Computed values

compound; system; method; remark; result
amorphous InGaZnO4 cooled from the melt at 270 K/ps; "Zn atom (neighbours O at 1.91, 1.95 and 1.96 Å; H at 1.71 Å; nearest metal Zn at 2.81 Å; 1.71 Å from the defect) at interstitial H (charge 0; as H on metal; nearest metals Zn at 1.7 Å, Zn at 1.9 Å, In at 2.7 Å, Ga at 2.9 Å and Ga at 3.1 Å)"; HSE06 on r2SCAN geometries; "a learned potential made the glass; the structure isn't a minimum in HSE06; the isotropic part lacks core polarization; this form is never the stable one in HSE06"; "Fermi contact term a_iso for ⁶⁷Zn 0.3 MHz; principal ⁶⁷Zn HFCC (smallest in magnitude) -7.6 MHz; ⁶⁷Zn HFC tensor principal value of intermediate magnitude -13.6 MHz; largest-magnitude principal value of the ⁶⁷Zn hyperfine tensor 22.1 MHz"
CH3CH2CH3 on the Al/Rh-terminated (110) surface of RhAl; -; detailed balance with unit sticking on r2SCAN+rVV10//rev-vdW-DF2; the same calculation in rev-vdW-DF2 missed its lab check on binding energies; "log10(k_des/s⁻¹) at 200 °C 10.7; log10(k_des/s⁻¹) at 300 °C 11.5; log10(k_des/s⁻¹) at 400 °C 11.9"